According to HSE06, a phosphorus-vacancy complex (P_Si–Va_Si) in diamond cubic Si has a binding energy E_b ((P_Si-Va_Si)• formed from P_Si• + Va_Si×, isolated defects minus complex) of 0.73 eV and a binding energy E_b ((P_Si-Va_Si)× formed from P_Si• + Va_Si′, isolated defects minus complex) of 1.26 eV. According to r²SCAN with HSE06 band edges, Ho on Sc's site in ScGa3N4 in Cm (in the growth that favours it most) has a defect formation energy of the +1 charge state for E_F at the valence band edge of 0.27 eV and a defect formation energy of the 0 charge state for E_F at the valence band edge of 0.53 eV. At the r²SCAN with HSE06 band edges level, a magnesium dopant on a scandium site (Mg_Sc) in trigonal AlO6ScTe in #163 (remark: further charges may be stable) shows a ZPL (e⁻ capture at q = 0) of 4.01 eV, a reorganisation energy λ for electron capture by a centre of charge 0 of 1.25 eV, a mean phonon energy E_ph for capture of an electron by the 0 charge state of 65 meV, a lower bound on the Huang–Rhys factor S for electron capture in charge state 0 of 19.1, a classical barrier height E_b for radiationless electron capture at defect charge 0 of 1.51 eV and an emission maximum assuming radiative electron capture by a center of charge 0 of 2.75 eV. At the HSE06 level, a fluorine dopant on an oxygen site adjacent to an yttrium dopant on a hafnium site (F_O–Y_Hf) in o-HfO2 in #29 shows a M_tot (q = +1) of 1 μ_B, a M_tot (q = 0) of 0 μ_B and a M_tot (q = -2) of 0 μ_B. According to r²SCAN with HSE06 band edges, Ba on Zn's site in BaZn2(PO4)2 in P21/c (site 4e at 0.43 0.07 0.71) has an E(+1/0) - E_VBM of 1.25 eV and an E_CBM - E(+1/0) of 4.86 eV. According to r²SCAN+rVV10, the (010) surface plane of monoclinic Cd3SeTe2 in #9 (outermost layer Cd2TeSe, subsurface Cd, from the bulk band edges) has an E_vac − E_VBM of 5.63 eV. At the r2SCAN level, the (0001) surface of Zr2N2S in P63/mmc (ending in half a plane of S over Zr) shows a vertical relaxation of surface sulfur (negative towards the centre of the slab) of -0.19 Å. At the r2SCAN level, the (101) surface plane of tetragonal Mo2Si in #140 (outermost layer Mo, subsurface Si) shows an azimuthally averaged tensile surface stress of 2.0 N/m. At the r2SCAN level, the (001) surface plane of scheelite-type HfO4Si (outermost layer 2 O, subsurface HfSi, from the bulk band edges) shows a CBM depth below vacuum of 2.58 eV. At the r2SCAN level, the (10-10) surface plane of hexagonal IrLi2Si3 in #194 (outermost layer Li2Si, subsurface 2 Si) shows a workfunction of 3.80 eV. According to HSE06, hydrogen at an interstitial site (H_i) in tetragonal BaLa2O5Zn in #140 has an E(+1/-1) - E_VBM of 3.36 eV and an E_CBM - E(+1/-1) of 1.29 eV. According to r²SCAN with HSE06 band edges, Sn vacancy in Mg2SnSiP4 in I-4 (remark: further charges may be stable) has a ZPL (e⁻ capture at q = +1) of 1.25 eV, a reorganisation energy λ for electron capture by a centre of charge +1 of 0.60 eV, a mean phonon energy E_ph for capture of an electron by the +1 charge state of 23 meV, a lower bound on the Huang–Rhys factor S for electron capture in charge state +1 of 25.7, a classical barrier height E_b for radiationless electron capture at defect charge +1 of 0.17 eV and an emission maximum assuming radiative electron capture by a center of charge +1 of 0.65 eV.